Calculated properties

formula; system; functional; remark; result
Si(100)-(2×1), with one H on each dimer atom; etch step Br2(g) → Br (held as an anion, near the surface but with no covalent bond to it) + Br (on a further Si and its neighbour Si), with the surface's Si-Si parted (the first reaction of Br2 near the Si-Si dimer bond of (*Si)2(*SiH)SiBr), 1.18 nm² cell; transition-state theory on HSE06-D3(BJ)//r2SCAN+rVV10; "r2SCAN+rVV10 missed its lab check on barriers; another bond may react more easily"; "log10(r/s⁻¹) for barrier crossing per vacant site from the gas at 1 Torr and 25 °C 0.9; log10(r/s⁻¹) for barrier crossing per vacant site from the gas at 1 Torr and 250 °C 1.4; log10(r/s⁻¹) for barrier crossing per vacant site from the gas at 1 Torr and 600 °C 1.9; common logarithm of the rate coefficient in s⁻¹ for crossing the barrier from the adsorbed state at 25 °C 4.3; common logarithm of the rate coefficient in s⁻¹ for crossing the barrier from the adsorbed state at 250 °C 7.7; common logarithm of the rate coefficient in s⁻¹ for crossing the barrier from the adsorbed state at 600 °C 9.6"
α-cristobalite SiO₂(101) with 4.9 × 10¹⁴ F atoms per cm²; ligand transfer F* + Htfac → tfac* + HF (tfac = trifluoroacetylacetonate), which hands tfac to a top Si atom (originally bonded to 3 O and 1 F), 1.63 nm² cell; transition-state theory on r2SCAN+rVV10; "this method missed its lab check on barriers; the products lie above the transition state"; "log10(rate/s⁻¹) per free site, from the gas at 1 Torr and 150 °C -8.8; log10(rate/s⁻¹) per free site, from the gas at 1 Torr and 250 °C -7.2; log10(rate/s⁻¹) per free site, from the gas at 1 Torr and 350 °C -6.1; log10 of the unimolecular rate constant in s⁻¹ at 150 °C, adsorbed state to transition state -2.6; log10 of the unimolecular rate constant in s⁻¹ at 250 °C, adsorbed state to transition state 0.1; log10 of the unimolecular rate constant in s⁻¹ at 350 °C, adsorbed state to transition state 1.9"
H-covered Ge(111); "reaction SiH3CH3(g) + H* → SiH2CH3* + H2(g) (exchange with a surface group; the two bonds swap partners) at a surface Ge atom, 1.25 nm² cell"; transition-state theory on ωB97M-V//r2SCAN+rVV10 with a CCSD(T) cluster correction; not checked against measurements; "log10(rate/s⁻¹) per free site from the gas at 1 Torr, 300 °C -18.5; log10(rate/s⁻¹) per free site from the gas at 1 Torr, 400 °C -15.3; log10(rate/s⁻¹) per free site from the gas at 1 Torr, 500 °C -12.9; log10 of the rate coefficient in s⁻¹ for crossing the barrier out of the adsorbed state at 300 °C -10.5; log10 of the rate coefficient in s⁻¹ for crossing the barrier out of the adsorbed state at 400 °C -7.2; log10 of the rate coefficient in s⁻¹ for crossing the barrier out of the adsorbed state at 500 °C -4.7"
β-ZrF4(100) with one added ZrF4 unit; ligand transfer F* + HI → I* + HF, which hands I to the added Zr atom (originally bonded to 6 F), 1.54 nm² cell; transition-state theory on HSE06-D3(BJ)//r2SCAN+rVV10; "r2SCAN+rVV10 missed its lab check on barriers; the products lie above the transition state"; "log10(rate/s⁻¹) per free site, from the gas at 1 Torr and 150 °C 1.6; log10(rate/s⁻¹) per free site, from the gas at 1 Torr and 250 °C 1.7; log10(rate/s⁻¹) per free site, from the gas at 1 Torr and 350 °C 1.7; log10 of the unimolecular rate constant in s⁻¹ at 150 °C, adsorbed state to transition state 7.8; log10 of the unimolecular rate constant in s⁻¹ at 250 °C, adsorbed state to transition state 8.6; log10 of the unimolecular rate constant in s⁻¹ at 350 °C, adsorbed state to transition state 9.1"
(2×1)-reconstructed diamond(100) surface, each dimer carbon bonded to a single F; etch step (*C)2(*CF)CF + HF(g) → (*C)2CF2 + *CHF (HF breaking the C-C dimer bond), 1.01 nm² cell; transition-state theory on HSE06-D3(BJ)//r2SCAN+rVV10 with a CCSD(T) cluster correction; r2SCAN+rVV10 missed its lab check on barriers; "log10(r/s⁻¹) for barrier crossing per vacant site from the gas at 1 Torr and 25 °C -113.4; log10(r/s⁻¹) for barrier crossing per vacant site from the gas at 1 Torr and 250 °C -63.7; log10(r/s⁻¹) for barrier crossing per vacant site from the gas at 1 Torr and 600 °C -37.2"